{"formula": "Si-doped BP (F-43m, 6.7×10²⁰ cm⁻³, 1.56% of P sites substituted)", "case": "periodic dopants in the neutral charge state, lattice vectors of the r2SCAN-relaxed undoped host, spin-orbit effects omitted", "xc": "TASK on r²SCAN geometries", "remark": "the same calculation in HSE06 missed its lab check", "calculated change in the gap between the host-like VBM and CBM on doping [eV]": -0.070}
{"formula": "InAlP2 (space group P-4m2) in which C replaces 6.25% of the In atoms (6.8×10²⁰ cm⁻³)", "case": "ordered alloy, neutral dopant supercell, cell not relaxed after doping (undoped r2SCAN lattice), m site, no spin-orbit", "xc": "LAK on r²SCAN geometries", "remark": "not checked against measurements; another form is close in energy, and other methods may prefer it; other states lie between the host-like edges", "calculated change in the gap between the host-like VBM and CBM on doping [eV]": 0.017}
{"formula": "Sc-substituted R3m InGaZnO4 (Zn-site fraction 6.25%, dopant density 7.7×10²⁰ cm⁻³)", "case": "crystal with separate Ga and Zn layers, neutral dopants in a periodic supercell, undoped r2SCAN lattice parameters, without SOC", "xc": "TASK on r²SCAN geometries", "remark": "the same calculation in HSE06 missed its lab check", "calculated change in the gap between the host-like VBM and CBM on doping [eV]": 0.054}
{"formula": "N-doped InAs (F-43m, 2.8×10²⁰ cm⁻³, 1.56% of As sites substituted)", "case": "ordered neutral dopants, r2SCAN+rVV10 lattice parameters of the pristine host, spin-orbit coupling neglected", "xc": "LAK on r²SCAN geometries", "remark": "the same calculation in HSE06 missed its lab check", "calculated change in the gap between the host-like VBM and CBM on doping [eV]": -0.212}